First-principles data

| Compound | Space group | Case | Functional | Remark | Result |
|---|---|---|---|---|---|
| InGaZnO4 (IGZO) | P2/m | gallium–oxygen divacancy (VGa–VO), ordered cation arrangement, O site bonded to 2 Ga and 2 Zn at 1.99 Å on average, net magnetization 1 μB (q = 0), 0 μB (q = -1) | HISS | such values missed their lab check | vertical emission energy for recombination of a conduction band electron with the defect in charge state 0 0.94 eV; E_abs for electron photoemission to the conduction band from q = -1 (vertical) 3.57 eV; vertical photoluminescence energy for hole capture at charge -1 0.47 eV; vertical absorption energy for exciting a valence band electron to the defect at charge 0 3.10 eV |
| CCHCHC(C)C/Ru(10-15) adsorption system | - | - | rev-vdW-DF2 | this method missed its lab check | E_f (vs. CH4(g), H2(g)) 6.21 eV |